rutile-type TiO$_2$ with 2 substitutional Al on the Ti sublattice and 1 vacancy on the O sublattice per 16-formula-unit cell, lowest arrangement found, (100) film clamped to the lattice of RuO2, space group P1, the ideal rutile cell's axes | r2SCAN+rVV10 (remark: this method missed its lab check; the rutile cell can't hold a distortion that may lower it; the cell is polar, so this may be a frozen ferroelectric's response; r2SCAN+rVV10 missed a lab check of how strain shifts anatase's soft mode; undoped rutile TiO2 comes out much too soft) | soft phonon frequency for polarization along a 73 cm-1 | soft-mode frequency ω$_s$ in the b direction 73 cm-1 | frequency of the soft mode polarized along c 91 cm-1 | soft-mode dielectric strength normalised to the sum over all polar phonons (E ∥ a) 0.12 | relative contribution of the soft mode to the lattice dielectric constant along b 0.12 | Δε$_{soft}$/ε$_{ion}$ along c 0.32
Mo (space group Im-3m), solute Ag on the (110) surface, unreconstructed, with the step along [1-11], on the vicinal (5 4 -1) surface with terraces 11.5 Å wide, one Ag per 8.1 Å of step | RPBE on rescaled PBEsol geometries (remark: not checked against measurements; a single point with large forces left, so relaxing it would change the energy) | step-edge binding energy E$_b$ (most favourable terrace site to most favourable step site, positive for attraction to the step) 0.30 eV | ΔE$_{step}$ per unit step length (Ag, terrace → step) -36 meV/Å | log10 of the step-to-terrace site occupancy ratio (most stable site of each, dilute Boltzmann estimate at 25 °C) 5.1 | log10 of the step-to-terrace site occupancy ratio (most stable site of each, dilute Boltzmann estimate at 200 °C) 3.2 | log10 of the step-to-terrace site occupancy ratio (most stable site of each, dilute Boltzmann estimate at 400 °C) 2.3
Cl$_2$ on fluorinated alpha-Al$_2$O$_3$(0001) with 15.3 bridge-bonded F per nm², coverage 0.73 per nm², intact | r2SCAN+rVV10 | surface distortion energy 0.00 eV | adsorbate deformation energy 0.00 eV | interaction term of the adsorption energy, with adsorbate and surface in their deformed geometries -0.18 eV | adsorption energy contribution from nonlocal vdW correlation -0.13 eV | ΔZPE of adsorption 0.01 eV | highest normal-mode wavenumber of the adsorbate in the harmonic approximation 553 cm-1
gas-phase dissociative ionization e⁻ + Zn(allyl)Cl → Zn(allyl)⁺ + Cl + 2 e⁻ | B2GP-PLYP-D3(BJ)//ωB97X-D3(BJ) (remark: not checked against measurements) | thermochemical onset at 0 K 11.38 eV
adsorbed SiF on the Si-terminated (112) surface of tetragonal WSi$_2$, 1.24 nm² cell | RPBE//rev-vdW-DF2 (remark: not checked against measurements; the surface itself rearranges; lies above a mixture of thinner and denser layers in rev-vdW-DF2) | average formation energy per adsorbate at a coverage of 3.2 nm⁻², relative to gas-phase HF, SiH$_4$ and H$_2$ -0.94 eV
aqueous conversion of [TiF3(H2O)3] (octahedral, doublet) to [TiF3(H2O)2] (trigonal bipyramidal, doublet), balanced by liquid water | PBE0-D3(BJ)/SMD//B3LYP-D4 with no outer waters (remark: not checked against measurements) | standard Gibbs energy change at 25 °C 11.2 kJ mol⁻¹
a-La$_2$Si$_2$O$_7$, reaction Si-O + H2O → Si-OH + H-O of one molecule with one Si-O bond, at one 1.64 Å bond picked as typical, with the attacked Si bonded to 4 O, and the leaving O to 1 Si and 2 La at angles of 95° and 118° to the bond | PBE0-D3(BJ) on r2SCAN+rVV10 geometries (remark: the same calculation in r2SCAN+rVV10 missed its lab check on reaction energies; a learned potential made the glass; other bonds change too; the search is unsure in glasses with a metal) | ΔE$_r$ with respect to the isolated gas molecule and the empty glass host (exothermic if < 0) 0.25 eV
amorphous 2:1:1 indium-gallium-zinc oxide, O atom (bonded to 2 In, 1 Ga and 1 Zn; 3.01 Å from the defect) at an O vacancy holding one H (charge -1; as H on metal; the missing O was bonded to 1 Ga and 2 Zn; nearest metals Zn at 1.6 Å, Ga at 1.6 Å, Zn at 2.2 Å, Zn at 2.6 Å and In at 3.3 Å) | r2SCAN meta-GGA (remark: such values missed their lab check; a learned potential made the glass; the structure isn't a minimum in HSE06; it may ionize in a larger cell; metals trap two of the electrons, and in HSE06 such forms are almost never as stable as charge +1) | ¹⁷O quadrupole coupling C_Q (eQV_zz/h) 2.75 MHz | EFG asymmetry parameter η 0.60
isolated V⁰–Tl⁰ atom pair, lowest electronic state found, head-on collision, by centre-of-mass energy | scalar-relativistic PBE0 (remark: not checked against measurements) | minimum internuclear distance at a collision energy of 300 eV 0.886 angstrom | minimum internuclear distance at a collision energy of 1000 eV 0.651 angstrom | minimum internuclear distance at a collision energy of 3000 eV 0.466 angstrom
Al(CH3CH(CH2)CH3)2Cl adsorbed on Al/Ir-terminated IrAl(110) | detailed balance with unit sticking on rev-vdW-DF2 (remark: this method missed its lab check on binding energies; an adsorbate has partly split) | log10(k$_{des}$/s⁻¹) at 200 °C -5.2 | log10(k$_{des}$/s⁻¹) at 300 °C -1.0 | log10(k$_{des}$/s⁻¹) at 400 °C 2.0
rutile O$_2$Sn, Fe substitutional on Sn, charge 0, spin 2, about D2h symmetry, nucleus: O with 3 Sn at 2.05 to 2.07 Å, 3.79 Å from the atom with the most spin, mean of 4 alike | PBEsol on HSE06 geometries | isotropic hyperfine parameter a for ¹⁷O -1.22 MHz | oxygen-17 anisotropic hyperfine constant b, defined by A∥ = a + 2b -0.44 MHz | C$_Q$(¹⁷O) 6.47 MHz | net spin within the atom's Voronoi cell 0.012 electrons
Si(111), with one OH on each top Si atom, etch step (*Si)3Si(OH) + HF(g) → (*Si)3SiF + H2O(g) (HF replacing OH), 1.15 nm² cell | rev-vdW-DF2//r2SCAN+rVV10 (remark: r2SCAN+rVV10 missed its lab check on barriers) | energy barrier from the adsorbed state 0.76 eV | E$_{TS}$ − E$_{separated}$ reactants 0.00 eV | backward barrier from the adsorbed product state 0.56 eV
a-ZrO$_2$, one N2 molecule, at one cell's bottleneck, in a ring of 5 Zr and 5 O atoms, centred 1.2 Å from the nearest atom of the undisturbed glass, closest contact N to O 2.21 Å, at the transition state | r2SCAN+rVV10 (remark: a learned potential made the glass; bonds of the glass change; for the intact gas, which may also react with the glass) | Bader charge q$_{mol}$ of the molecule -0.26 e | separation of the bonded atoms in the molecule 1.130 angstrom | Δr$_{max}$ of the host atoms 1.91 angstrom | glass deformation energy E$_{def}$ 2.49 eV
NTi$_2$ (space group P4$_2$/mnm, no. 136), Ru$_{\mathrm{i}}$ diffusion | HSE06 on r2SCAN geometries (remark: not checked against measurements; a lower, disordered structure isn't counted; a hybrid on so coarse a k-mesh is unreliable in a metal) | migration barrier E$_m$ (∥ [001]) 0.33 eV
bare AlN(10$\bar{1}$0) surface, surface Al atom (bonded to 3 N, and to O of the adsorbate; 0.1 Å below the adsorbate-free surface's top heavy atom) beside intact adsorbed acetylacetone (enol), coverage 1.08 per nm² | PBEsol ΔSCF on r2SCAN+rVV10 geometries (remark: its lab check passed, but had no case like this; at best metastable, as a reacted form is lower) | Al 2p3/2 core-level shift with respect to the substrate line 0.52 eV
low-density amorphous form of SiO$_2$, one Ar atom, at one cell's bottleneck, in a ring of 8 Si and 8 O atoms, centred 2.74 Å from the nearest atom of the undisturbed glass, closest contact Ar to O 2.90 Å | transition-state theory on r2SCAN+rVV10 (remark: not checked against measurements; the glass is a bond-switching model; uncertain by an order of magnitude or more; a real film may be far more permeable) | log_10 of the 25 °C dilute-gas permeability through that cell, expressed in mol s⁻¹ m⁻¹ Pa⁻¹ -14.2 | log_10 of the 200 °C dilute-gas permeability through that cell, expressed in mol s⁻¹ m⁻¹ Pa⁻¹ -14.0 | log_10 of the 400 °C dilute-gas permeability through that cell, expressed in mol s⁻¹ m⁻¹ Pa⁻¹ -13.9 | log_10 of the 900 °C dilute-gas permeability through that cell, expressed in mol s⁻¹ m⁻¹ Pa⁻¹ -13.8
V_O in amorphous In-Zn-O (In:Zn = 2:1 at. ratio), 168-atom sample no. 4, Fermi level at the conduction band minimum, against ½O2 | HSE06 hybrid DFT (remark: a learned potential made the glass; not checked against measurements) | formation energy E^f[X^q] of the lowest-energy site, q = +2 1.20 eV | formation energy E^f[X^q] of the lowest-energy site, q = 0 2.47 eV
Al interstitial in a-Ni$_{60}$Nb$_{40}$, relaxed from the largest voids, mean over sites | r2SCAN meta-GGA (remark: this method missed its lab check; a learned potential made the glass; single hops understate the barrier to diffusion) | activation energy of the lowest-barrier elementary jump 1.60 eV
gas-phase dissociation InMe(NH2)2⁺ → InMe(NH2)⁺ + NH2 | ωB97M-V//ωB97X-D3(BJ) (remark: not checked against measurements; a structure keeps a stray imaginary mode) | dissociation energy (T = 0 K) 1.20 eV
*Al(C$_2$H$_5$)F → *Al(C$_2$H$_5$) + *F on the Al/Ni-terminated NiAl(110) facet | r2SCAN+rVV10//rev-vdW-DF2 (remark: this method puts whole depositions too far uphill) | reaction energy with each species adsorbed separately 0.90 eV
a shorted capacitor of polar (Pca21) Hf0.5Zr0.5O2 (001) between Ti-ended TiN(111) electrodes, 4 cation planes thick, ordered alloy, rock-salt TiN strained to fit the film, abrupt single-domain model, polarization counted from cubic fluorite, polarity named as it started, planes counted from the interface that the polarization points away from | r2SCAN+rVV10 (remark: not checked against measurements; the film didn't stay uniform, so its phase and any polarization are only the starting ones) | layer-averaged cation Bader charge (cation layer 1) 2.17 e | layer-averaged cation Bader charge (cation layer 2) 2.64 e | layer-averaged cation Bader charge (cation layer 3) 2.55 e | layer-averaged cation Bader charge (cation layer 4) 2.00 e
amorphous In-Ga-O with In:Ga = 3:1, O atom (bonded to 2 In and 1 Ga; to 3 In and 1 Ga without the defect; 3.43 Å from the defect) at interstitial H (charge -1; as H on metal; nearest metals In at 1.8 Å, In at 2.0 Å, Ga at 2.4 Å, In at 2.9 Å and In at 3.5 Å) | LAK on r2SCAN geometries (remark: such values missed their lab check; a learned potential made the glass; usually not the lowest form at this charge; includes a lasting rearrangement of the glass) | ¹⁷O quadrupole coupling C_Q (eQV_zz/h) 3.46 MHz
a-InGaZnO$_4$ with interstitial O, at a site where it rests at charge 0 as a peroxide ion, with O bonded to Ga at 1.96 Å, Zn at 2.07 Å, In at 2.38 Å, and O bonded to Ga at 2.05 Å, Ga at 2.12 Å, In at 2.38 Å | r2SCAN meta-GGA (remark: a learned potential made the glass; not checked against measurements, and a related check on crystals missed; a single hole may be bound too weakly; one site in one model; includes a lasting rearrangement of the glass) | U_eff -0.25 eV
fcc Ir Σ11 (113)[1$\bar{1}$0] symmetric tilt grain boundary containing F solute, most stable site, one solute atom per 0.86 nm² | r2SCAN meta-GGA | distance from the F solute to the nearest Ir atom 2.04 angstrom | atoms-in-molecules (AIM) charge of the F solute atom -0.65 e | Voronoi cell volume of the F solute 15.1 Å^3
the reaction SiFCH3* → CH3* + SiF* on Si-terminated PtSi(011) (axes b < a < c) | rev-vdW-DF2 | C–Si distance in the transition state, breaking bond 2.19 angstrom | magnitude of the imaginary vibrational wavenumber at the saddle point, slab kept rigid 227 cm-1 | total net Bader charge of the adsorbed species in the TS geometry 0.10 e | zero-point energy contribution to the forward activation barrier -0.04 eV
Ru in place of one Pd atom in the top plane of the Pd(111) surface | r2SCAN+rVV10 on rescaled rev-vdW-DF2 geometries (remark: the same calculation in rev-vdW-DF2 missed its lab check on pure metals; magnetic, but relaxed without spin) | E$_{sub}$ (Ru replacing Pd, solid Ru and Pd as references) 1.03 eV | solute segregation energy (zero at the corresponding site 4.5 Å deep, negative where this site is more stable) 0.47 eV
post-reaction complex of the ligand exchange SiH$_2$Cl$_2$ + AlI$_3$ → SiH$_2$ClI + AlClI$_2$ in the gas phase, singlet | ωB97X-D3(BJ) | distance between the Al and Cl atoms that become bonded in the reaction 2.12 angstrom | Mayer bond order (MBO) of the Al–Cl bond created during the reaction 1.12
gas-phase ion-pair formation e⁻ + AcOnBu → CH3C(O)OCH2⁻ + nPr⁺ (rearranged) + e⁻, parent molecule: butyl acetate | r2SCAN-D4//ωB97X-D3(BJ) (remark: not checked against measurements) | thermochemical onset at 0 K 10.23 eV
N$_2$ adsorbed on Si-terminated CoSi$_2$(111) with 16.1 × 10¹⁴ atoms/cm² of predeposited Si, 1.12 nm² cell | rev-vdW-DF2 | adsorbate net charge from Bader charge analysis -0.03 e | Δφ on adsorption -0.02 eV | upper end of the adsorbate's harmonic vibrational spectrum 2342 cm-1
the gas-phase dissociative electron attachment e⁻ + Mo(CO)2(PH3) → Mo(CO)(PH3)⁻ (rearranged) + CO | ωB97M-V//ωB97X-D3(BJ) (remark: not checked against measurements) | thermochemical onset at 0 K 0.09 eV
gaseous SiHFBr2⁻, doublet, anion of: dibromofluorosilane | ωB97X-D3(BJ) | vibrational zero-point energy 0.341 eV | lowest harmonic vibrational wavenumber 102 cm-1 | largest harmonic wavenumber 2159 cm-1
adsorbed SiH$_4$ on Rh(111) with preadsorbed Cl at 6.0 atoms/nm², 1.01 nm² cell | r2SCAN+rVV10//rev-vdW-DF2 (remark: the same calculation in rev-vdW-DF2 missed its lab check on clean surfaces; a pose with a barely broken bond is lower; an adsorbed state may be short-lived; it may split as it lands; the slab's lower magnetic state isn't used) | binding energy to the surface (negative if bound) -1.68 eV